formula	space group	functional	remark	energy of mixing from PtNiAgAl3 and PtNiIrAl3 in the P4mm structure [meV/atom]
Pt2Ni2AgIrAl6	I4mm	HISS+SOC	doubtful: the cell and its end members may not have kept one structure	31.49